DFT results

PET-OMat-S (machine-learned potential) predicts that SrIn2S4 (space group No. 66) (+3% shear strain between [010] and [100]) has an energy difference ΔE with respect to the unstrained lattice of 1.192 meV atom⁻¹ and a stress in shear of 0.470 GPa.

r2SCAN+rVV10 predicts that cubic perovskite CsCaCl3 (space group Pm-3m) (+1.5% biaxial strain in the (110) plane) has an energy difference ΔE with respect to the unstrained lattice of 2.316 meV atom⁻¹ and an average in-plane stress (σxx + σyy)/2 (tensile > 0) of 0.782 GPa.

AM05 gives a freestanding sheet of MoSeTe (+1.5% biaxial strain in its plane) an energy difference ΔE with respect to the unstrained lattice of 6.341 meV atom⁻¹ and a mean normal membrane stress (tension positive) of 1.897 N/m.

DFT (LDA) predicts that PdNi3Sn4 (space group No. 6) (+3% biaxial strain in the (100) plane) (remark: doubtful) has an energy difference ΔE with respect to the unstrained lattice of 7.719 meV atom⁻¹.